r²SCAN run on FeTaO₄ (iron(III) tantalate) [P2/c], (011) facet finished: specific surface energy = 1.08 J/m2
r²SCAN run on Cr₈Ru [R3̄] finished: crystal density = 7.34 g cm⁻³, energy relative to competing phases = 38 meV per atom, atomisation energy per atom = 3.76 eV per atom, N(EF) = 0.16 per eV per atom
vdW-DF-cx run on Ta2Te3 [C2/m] finished: crystal density = 9.65 g cm⁻³, energy relative to competing phases = -10 meV per atom, N(EF) = 0.47 per eV per atom
r²SCAN with independent particles and HSE06's gap, where absorption reaches 1 per μm run on Ba₂ZnAs₂ [Ibam] (remark: by direct transitions alone, 0.22 eV above the indirect gap) finished: optical absorption edge taken at α = 1 μm⁻¹ = 1.43 eV
r²SCAN+rVV10 run on ZrTe₄(101) surface [P2₁/m] finished: IP = 4.65 eV
r²SCAN run on BaLaGaO4 [P212121] finished: lattice thermal conductivity along the a axis at 300 K from the Boltzmann transport equation with r2SCAN = 2.07 W/(m·K), b-axis κl at T = 300 K obtained by solving the BTE with the r²SCAN functional = 1.98 W/(m·K), lattice thermal conductivity along the c axis at 300 K (BTE, r2SCAN) = 2.07 W/(m·K), Λ50 at 300 K (phonon BTE, r2SCAN) = 24.4 nm, mean κ_lat at 300 K with no phonon–isotope scattering (r2SCAN phonon BTE) = 2.05 W/(m·K), 4ph scattering rate Γ_4ph normalised by the total rate for heat-carrying modes at 300 K (BTE with r2SCAN force constants) = 7.4 %
Ziman's formula (on r²SCAN's electron-phonon coupling, with PBEsol's spin-orbit correction) run on eta-Hf3N2 [R-3m], spin-orbit: if heavy finished: d ln ρe-ph/dT at T = 300 K (r2SCAN, SOC-corrected where applicable) = 0.410 % per K
r²SCAN run on Zr₅Sn₃N(101̄0) surface [P6₃/mcm] finished: work function = 4.21 eV
derived from AMSET without the carriers' screening of phonons (r²SCAN's bands fitted to HSE06's, with spin-orbit coupling), and from the phonons' Boltzmann equation (r²SCAN+rVV10) run on CuGa₂AsTe₂ [I4̄m2] finished: peak n-type ZT at 300 K with the calculated lattice thermal conductivity = 0.0351
r²SCAN run on ScVSi [P4/nmm] finished: E_f = -0.69 eV per atom
r²SCAN, for the best-conducting or the mean polarisation run on Dy3Al4 [Immm] finished: lowest plasmon energy ħω_p (highest-conductivity or averaged polarization) = 14.25 eV
Boltzmann equation in the hybrid HSE06 run on Y₂NS [R3̄m] (remark: without scattering by electrons; metallic, and in good metals electrons carry most of the heat; the lattice part leaves out scattering by electrons, so may be too high) finished: lattice thermal conductivity anisotropy ratio κ_max/κ_min at 300 K (BTE, HSE06) = 1.00, smallest principal value of the HSE06 BTE lattice thermal conductivity tensor at 300 K = 17.43 W/(m·K), average κL at 300 K (HSE06, BTE) = 17.47 W/(m·K), isotropically averaged κph for 20 nm grains at 300 K at the HSE06 level = 5.2 W/(m·K)
r²SCAN run on La₇Ni₁₆ [I4̄2m] finished: electrical resistivity at 300 K = 164.9 uOhm cm
GGA-PBEsol run on KTa2Se4 [Pm], (10-1) surface finished: specific surface energy = 0.24 J/m2
AMSET without the carriers' screening of phonons (r²SCAN's bands fitted to HSE06's, with spin-orbit coupling) run on BiSbTe₃ [P2₁/m], temperature: 600, bands: hse06, carriers: electrons, doping: 19 finished: ratio of POP to total scattering rate for electrons in the pristine crystal at T = 600 K = 85 %, 1/τ_POP (electrons, pure crystal, 600 K) = 51.1 per ps, electron conductivity σn at 600 K (10¹⁹ electrons/cm³, AMSET) = 333 S/cm, Seebeck coefficient calculated with AMSET at 600 K and an electron concentration of 10¹⁹ cm⁻³ = -151 μV K⁻¹
r²SCAN+U run on layered lithium chromium oxide [R3̄m] (remark: without scattering by spins) finished: BTE-calculated LTC along the a axis at 300 K using r2SCAN+U = 20.25 W/(m·K), b-axis κL at 300 K from the phonon BTE with r2SCAN+U = 20.25 W/(m·K), r²SCAN+U Boltzmann transport lattice thermal conductivity κ_lat along [001] at 300 K = 5.29 W/(m·K), largest principal value of the r2SCAN+U BTE lattice thermal conductivity tensor at 300 K = 20.25 W/(m·K), average lattice thermal conductivity of the isotopically pure crystal at 300 K (BTE, r2SCAN+U) = 15.52 W/(m·K)
HSE06+D3 run on AuSe₂ [P2₁/m] (remark: without scattering by electrons) finished: BTE-calculated a-axis lattice thermal conductivity κL at T = 300 K at the HSE06 level = 1.35 W/(m·K), κph,b (300 K, HSE06 BTE) = 2.25 W/(m·K), lattice thermal cond. κ_latt ∥ c (T = 300 K, HSE06, Boltzmann eq.) = 3.53 W/(m·K), largest principal value of the lattice thermal conductivity tensor at 300 K (HSE06, phonon BTE) = 3.56 W/(m·K), directionally averaged lattice thermal conductivity κL of the isotopically pure crystal at 300 K from the HSE06 phonon BTE = 2.41 W/(m·K)
r²SCAN, from the optical spectrum run on Ba3Al3Si2 [Cmcm] finished: free-carrier plasma energy = 2.03 eV
r²SCAN run on CaMnTe2 [R-3m] finished: net magnetic moment μ = 0.00 Bohr magnetons per atom
anisotropic Eliashberg theory in PBEsol run on La₂SeCl₂ [R3̄m] finished: anisotropic Eliashberg Tc = 0.0 K
r²SCAN's bands fitted to HSE06's (with spin-orbit coupling) run on TiNb3O6 [R-3] finished: Eg used (HSE06+SOC) = 1.39 eV
r²SCAN run on K2PtC2 [P-3m1] finished: crystal density = 4.16 g cm⁻³, energy relative to competing phases = -56 meV per atom, atomisation energy per atom = 4.70 eV per atom
r²SCAN run on Na₂SO₃ (sodium sulfite) [P3̄] finished: lattice thermal conductivity along the c axis at 300 K (BTE, r2SCAN) = 0.92 W/(m·K)
an optimally tuned hybrid with spin-orbit coupling run on InSe₃ [P1] finished: theoretical energy gap = 1.85 eV
r²SCAN+rVV10 run on ScNbNi₂Sn₂ [R3m] finished: modulus of rigidity = 80 GPa, Young's modulus = 199 GPa
HSE06+D3 run on ZrI₂ (zirconium diiodide) [R3m] finished: E_f = -1.05 eV per atom [experimental value: ZrI2 (phase not stated): formation enthalpy = -62 kcal/mol, or -0.896 eV/atom (298 K)]
r²SCAN run on Pd₅B(151) surface [C2/m] finished: specific surface energy = 1.59 J/m2
r²SCAN run on Mg₅SeS₄(112) surface [I4/mmm] finished: specific surface energy = 0.52 J/m2
r²SCAN+rVV10 run on SnSiTe₂ [Pm] finished: lattice thermal conductivity along the a axis at 300 K from the Boltzmann transport equation with r2SCAN = 2.12 W/(m·K), b-axis κl at T = 300 K obtained by solving the BTE with the r²SCAN functional = 2.99 W/(m·K), lattice thermal conductivity along the c axis at 300 K (BTE, r2SCAN) = 1.93 W/(m·K), Λ50 at 300 K (phonon BTE, r2SCAN) = 10.0 nm, mean κ_lat at 300 K with no phonon–isotope scattering (r2SCAN phonon BTE) = 2.38 W/(m·K), 4ph scattering rate Γ_4ph normalised by the total rate for heat-carrying modes at 300 K (BTE with r2SCAN force constants) = 11.2 %
r²SCAN run on GeO (germanium monoxide) [P2₁2₁2₁], (100) facet finished: specific surface energy = 0.38 J/m2
r²SCAN, for the best-conducting or the mean polarisation run on Mg₂ZrSn [P4/mmm] (remark: above a zero of ε1 at 2.39 eV that is too damped to count) finished: lowest plasmon energy ħω_p (highest-conductivity or averaged polarization) = 14.07 eV
r²SCAN run on Ti₂CAs [P6₃/mmc] finished: E_f = -1.01 eV per atom